Compound & Symmetry & Functional & Lattice thermal conductivity in its best direction at 300 K by the Boltzmann equation in r2SCAN [W/(m K)] \\
\hline
orthorhombic CaTiO3 & Pnma & r²SCAN & 3.41 \\